First-principles data

At the GGA-PBEsol level, a lone Fe adatom on stepped Pt(111) at the B step (triangular microfacet) shows an adatom energy at the step bottom relative to the terrace of -0.784 eV.
At the RPBE level, a single Co adatom at an A step (with a square microfacet) of Ir(111) shows an adatom energy at the step bottom relative to the terrace of -1.055 eV.
At the r²SCAN+rVV10 level, a single Sn adatom at a B step (with a triangular microfacet) of Cu(111) shows an adatom energy at the step bottom relative to the terrace of -0.739 eV.
At the r²SCAN+rVV10 level, a single Fe adatom at an A step (with a square microfacet) of Zn(0001) (remark: the adatom is metastable, as it's lower once it enters or rearranges the surface; probably depends on the cell's size) shows an adatom energy at the step bottom relative to the terrace of -0.901 eV.
According to GGA-PBEsol, one Au adatom at the A step of Mg(0001), the step with a square microfacet (remark: the adatom is metastable, as it's lower once it enters or rearranges the surface) has an adatom energy at the step bottom relative to the terrace of -0.924 eV.
According to r²SCAN+rVV10, a single Sn adatom at a densely packed step edge of Au(100) has an adatom energy at the step bottom relative to the terrace of -0.030 eV.
At the RPBE level, one Cr adatom at the A step of Al(111), the step with a square microfacet shows an adatom energy at the step bottom relative to the terrace of -0.882 eV.
According to RPBE, a single Mo adatom at a densely packed step edge of Pd(100) (remark: the adatom is metastable, as it's lower once it enters or rearranges the surface; the slab's magnetism may be an artefact) has an adatom energy at the step bottom relative to the terrace of -0.428 eV.
At the RPBE level, a lone Ta adatom on stepped Co(0001) at the B step (triangular microfacet) shows an adatom energy at the step bottom relative to the terrace of -0.671 eV.
According to GGA-PBEsol, a lone Hf adatom on stepped Ti(0001) at the B step (triangular microfacet) (remark: the adatom is metastable, as it's lower once it enters or rearranges the surface) has an adatom energy at the step bottom relative to the terrace of -1.011 eV.
At the RPBE level, one In adatom at the A step of Ag(111), the step with a square microfacet shows an adatom energy at the step bottom relative to the terrace of -0.372 eV.
At the GGA-PBEsol level, a single In adatom at a densely packed step edge of Ta(110) shows an adatom energy at the step bottom relative to the terrace of -0.770 eV.
According to RPBE, a lone Au adatom on stepped Ru(0001) at the B step (triangular microfacet) has an adatom energy at the step bottom relative to the terrace of -0.329 eV.
At the GGA-PBEsol level, one Ir adatom at the A step of Os(0001), the step with a square microfacet shows an adatom energy at the step bottom relative to the terrace of -1.570 eV.